Formula	System	Functional	Remark	Result
the gas-phase silylation Co(tmeda)Cl2 + Si2H6 → Co(tmeda)(SiH3)Cl + SiH3Cl	tmeda: tetramethylethylenediamine	ωB97X-D3(BJ)	-	r(Co–Si) for the bond formed in the first product 2.40 Å; Mayer bond order between the newly bonded Co and Si atoms in the first product 0.90; Hirshfeld partial charge on the Co atom of the first product 0.17 e; distance between the newly bonded Si and Cl atoms in the second product 2.05 Å; MBO(Si–Cl) for the new bond in the second product 1.13; Hirshfeld atomic charge of Si in the second reaction product 0.34 e
gaseous Co(SiCl3)(CO)2	name: dicarbonyl(trichlorosilyl)cobalt	ωB97X-D3(BJ)	a ground state's spin is unsure	distance between Co and Si 2.287 Å; shortest Co–C bond length (central atom to ligand) 1.893 Å; longest Co(center)–C(ligand) distance 1.899 Å; θ(C–Co–C) 105 degrees; smallest ∠(C–Co–Si) 99 degrees; widest C–Co–Si angle 152 degrees